Calculated properties

compound; space group; case; functional; remark; result
gallium- and tantalum-codoped HfO2, space group Pbcn (No. 60), cation-site fractions 12.5% Ga and 12.5% Ta; -; σ = 0, single SQS configuration, Hf24Ga4Ta4O64; DFT (LDA); not checked against measurements; relative energy (polar Pca2_1 phase = 0) 52.8 meV per formula unit
amorphous In-Ga-Zn-O (In:Ga:Zn = 1:1:4); -; "O atom (bonded to 1 In and 3 Zn; 3.38 Å from the defect) at interstitial H (charge -1; as a hydroxyl; nearest metals Zn at 2.2 Å, Zn at 2.4 Å, Zn at 2.4 Å, Ga at 2.6 Å and In at 2.9 Å)"; DFT-r2SCAN; "such values missed their lab check; a learned potential made the glass; it may ionize in a larger cell; metals trap two of the electrons, and in HSE06 such forms are almost never as stable as charge +1; the sign means little, as η is near 1"; "¹⁷O quadrupolar coupling constant C_Q 2.95 MHz; electric-field-gradient (EFG) asymmetry η 0.96"
GaSb; F-43m; "30° Shockley partials, Burgers vector 1/6⟨112⟩, line along ⟨110⟩, glide plane (111), core structure: Ga core: glide set, with its core atoms paired along the line; Sb core: glide set, unreconstructed, dipole array with cores 21 Å apart"; DFT-r2SCAN; "not checked against measurements; the cell has little or no gap, so it may not be converged"; "dislocation core energy per unit length (core radius r_c = b), average of the Ga and Sb cores 0.136 eV/Å; total energy per unit length of dislocation line, E_core + E_el + E_SF, Ga/Sb core average 0.364 eV/Å"
amorphous GaZnO_x (Ga/Zn = 1/5); -; "O atom (bonded to 4 Zn; 3.38 Å from the defect) at interstitial H (charge +1; as a hydroxyl; nearest metals Zn at 2.4 Å, Zn at 2.5 Å, Zn at 2.5 Å, Zn at 2.6 Å and Zn at 2.6 Å)"; DFT-r2SCAN; "such values missed their lab check; a learned potential made the glass"; "¹⁷O quadrupolar coupling constant C_Q -1.99 MHz; electric-field-gradient (EFG) asymmetry η 0.62"
a 4-layer stack of H-MoTe2 in AbA BcB CbC BaB stacking; -; sites lettered from the bottom, anions in capitals; optB86b-vdW; not checked against measurements; "vertical distance between the adjacent surface atomic planes of layers 1 and 2, counted from the bottom 3.449 Å; vertical distance between the adjacent surface atomic planes of layers 2 and 3, counted from the bottom 3.412 Å; vertical distance between the adjacent surface atomic planes of layers 3 and 4, counted from the bottom 3.452 Å"
amorphous In-Ga-Zn-O (In:Ga:Zn = 1:3:2); -; "Ga atom (bonded to 4 O; 3.56 Å from the defect) (the higher in coupling of 2 such) at an O vacancy holding one H (charge -1; as H on metal; the missing O was bonded to 3 Ga; nearest metals Ga at 1.6 Å, Ga at 1.8 Å, Ga at 2.1 Å, Ga at 3.4 Å and Ga at 3.6 Å)"; HSE06 on r²SCAN geometries; "such values missed their lab check; a learned potential made the glass; metals trap two of the electrons, and in HSE06 such forms are almost never as stable as charge +1"; C_Q(⁷¹Ga) 16.0 MHz
gas-phase reaction InH2(NiPr2) → InH3 + iPrN=CMe2; -; -; r²SCAN-D4//PBE0-D3(BJ); not checked against measurements; molar enthalpy of reaction, Δ_rH_m, at 298 K 84.6 kJ mol⁻¹
clean Cu(111) surface; -; "reaction HfCp(NMe2)3 → C11H22HfN3* + H* (by C-H scission; HfCp(NMe2)3 = (cyclopentadienyl)tris(dimethylamido)hafnium) at a full inhibitor layer of butyl(dimethylamino)dimethylsilane (bound by SiMe2(nBu)(NMe2) → SiC8H20N* + ½ H2; 1.3 per nm²), less one molecule per cell,, A = 1.48 nm², P = 10 Pa"; transition-state theory on r²SCAN+rVV10; "not checked against measurements; assumes that the H is carried off; with estimated vibrations"; "log10 of net reaction events per site per second at 150 °C, disregarding competing reactions 4.1; log10 of net reaction events per site per second at 250 °C, disregarding competing reactions 3.9; log10 of net reaction events per site per second at 350 °C, disregarding competing reactions 3.2"
an extra Ga atom in amorphous silicon oxycarbide with 9% C and no H; -; charge 0, mean over cells' lowest sites; DFT-r2SCAN; the glass is a bond-switching model; "Bader effective charge of Ga, positive for electron loss 0.89 e; M_tot 1 μB"
fragmentation COOH(a) → CO(a) + OH(a) on (10-11)-oriented ε-TaN with nitrogen termination; -; -; rev-vdW-DF2; this method missed its lab check; E_TS − E_IS, with the adsorbed reactant as initial state 0.63 eV
bond-switch-generated a-SiO2 of normal density; -; reaction Si-O + HF → Si-F + H-O of one molecule with one Si-O bond, site selected for a low-lying product state, Si–O distance 1.64 Å, first shell of 4 O for the attacked Si and 2 Si for the leaving O, Si–O–Si = 143°; PBE0-D3(BJ) on r²SCAN+rVV10 geometries; the glass is a bond-switching model; "calculated band gap at Γ of the host cell before the molecule is added 8.31 eV; calculated band gap E_g of the simulation cell (Γ point, pre-reactive complex) 8.31 eV; calculated supercell bandgap at the Γ point in the transition state 8.24 eV; calculated Γ-point band gap of the product supercell 8.29 eV"
OH-terminated amorphous Ta2O5 (4.7 OH nm⁻²); -; reaction HfCp2Cl2 → HfC10H10Cl* + Cl* (HfCp2Cl2 = dichlorobis(cyclopentadienyl)hafnium), cell footprint 1.27 nm²; r²SCAN+rVV10; "not checked against measurements; one patch of a glass that a learned potential made; other bonds change too; the slab has a lower form"; energy of the adsorbed products relative to the separated reactants -1.70 eV
ligand exchange in water ([Cu(H2O)4]⁺ + NO2⁻ ⇄ [Cu(NO2)(H2O)3] + H2O); -; ligand, in any protonation state: nitrite; DLPNO-CCSD(T)/CBS//B3LYP-D4 plus ωB97M-V/SMD solvation with no outer waters; "the same calculation in ωB97M-V/SMD missed its lab check; the method's mean absolute error on like measurements is 9.5 log units"; common logarithm of the equilibrium binding constant at 25 °C 6.2
wurtzite-type GaN with boron substituted on 8.33% of the cation sites; -; (0001) film, -3% biaxial strain, Ga44B4N48 SQS cell, homogeneous polarization switching via the h-BN-like structure; DFT (LDA); "the same calculation in r2SCAN+rVV10 missed its lab check; real films switch at far lower fields"; "forward-switching intrinsic E_c, from the steepest gradient of the energy–polarization path 62.0 MV/cm; intrinsic coercive field for backward switching, from the steepest slope of the energy path 63.1 MV/cm"
Rh; Fm-3m; free-standing (111) slab, 1.76 nm thick,, 8 atomic layers thick, top surface covered by an ordered fluorine overlayer at 8 atoms nm⁻²; PBEsol on rescaled r²SCAN geometries; this method missed its lab check on elements' work functions; average work function of the top and bottom surfaces 5.96 eV
the Σ9 (221)[1-10] symmetric tilt grain boundary in CsCl-type NiAl; -; pulled along its normal at 0 K with the lateral lattice held, 56-site bicrystal 4.0 Å across at its narrowest with boundaries 14 Å apart, 450 eV cutoff, strain counted from the clean bicrystal's length, tension positive; DFT-PBEsol; a lower structure of the boundary may exist; "normal stress under 18% tensile strain 21.4 GPa; normal stress under 21% tensile strain 22.1 GPa; normal stress under 22.5% tensile strain 22.3 GPa"
TiI3 adsorbed on the TiSi2 (131) facet terminated by silicon and titanium (C54 structure, a axis shortest, c axis longest); -; -; RPBE//rev-vdW-DF2; the same calculation in rev-vdW-DF2 missed its lab check on binding energies; "adsorption Gibbs free energy ΔG_ads(T, p) at T = 200 °C and p = 10 Pa, harmonic approximation -1.48 eV; adsorption Gibbs free energy ΔG_ads(T, p) at T = 300 °C and p = 10 Pa, harmonic approximation -1.18 eV; adsorption Gibbs free energy ΔG_ads(T, p) at T = 400 °C and p = 10 Pa, harmonic approximation -0.89 eV"
3-atom Ni nucleus on a substrate-free MoS2 monolayer with one S vacancy for every 16 top S sites; -; lowest total energy among the structures sampled, no cluster-surface reaction; rev-vdW-DF2; the same calculation in r2SCAN+rVV10 missed its lab check; ΔE per atom relative to bulk metal 0.89 eV
gaseous SiF2ClI⁺; -; doublet, cation of: chlorodifluoroiodosilane; ωB97X-D3(BJ); -; "zero point energy (ZPE) 0.247 eV; lowest harmonic vibrational frequency 81 cm-1; maximum harmonic wavenumber ν̃_max 1071 cm-1"
IrF3(a) → IrF2(a) + F(a) on IrAl(110)-Al/Ir; -; -; RPBE//rev-vdW-DF2; this method puts whole depositions too far uphill; reaction energy at infinite separation of the adsorbed species -0.04 eV
monoclinic HfO2; P2_1/c; vacancy-mediated sulfur diffusion on the oxygen sublattice, path: the lowest for long-range travel within one plane, charge +2; DFT-r2SCAN; not checked against measurements; migration barrier 2.50 eV
amorphous InGaZnO4 of low density (4.75 g/cm³); -; "O atom (bonded to 1 In, 1 Ga and 1 Zn; 3.97 Å from the defect) at an O vacancy holding one H (charge +1; as H on metal; the missing O was bonded to 1 In, 1 Ga and 1 Zn; nearest metals In at 2.0 Å, Zn at 2.0 Å, Ga at 3.4 Å, In at 3.6 Å and Zn at 4.1 Å)"; DFT-r2SCAN; "such values missed their lab check; a learned potential made the glass"; "¹⁷O quadrupolar coupling constant C_Q -5.89 MHz; electric-field-gradient (EFG) asymmetry η 0.34"
AlAs; -; substitutional manganese impurity at the aluminum site (MnAl), μ_i = μ_i(pure element) for every species; r²SCAN with HSE06 band edges; not checked against measurements; "formation energy for E_F in the middle of the band gap 0.97 eV; ground-state defect charge for E_F − E_V = E_g/2 -1 e"
the gas-phase dissociation Pd(hfac)⁻ → Pd⁻ + hfac; -; hfac: hexafluoroacetylacetonato; ωB97M-V//ωB97X-D3(BJ); not checked against measurements; reaction energy for dissociation at 0 K 4.38 eV